[DFT (PBEsol)] H at the Σ11 (332)[1-10] symmetric tilt grain boundary in bcc Mo, one solute atom per 0.93 nm² (remark: only its sign in r2SCAN was checked against measurements): Rice-Wang ΔW_sep per solute, most favorable free-surface site on either side of the fracture (< 0 embrittling) = -0.45 eV
[DFT (r2SCAN)] zinc at the Σ5 (210)[001] symmetric tilt grain boundary in fcc copper, one solute atom per 0.86 nm² (remark: only its sign was checked against measurements): Rice-Wang ΔW_sep per solute, most favorable free-surface site on either side of the fracture (< 0 embrittling) = -0.18 eV, change in ideal work of separation per area, solute in its most stable free-surface site on either side = -0.03 J/m^2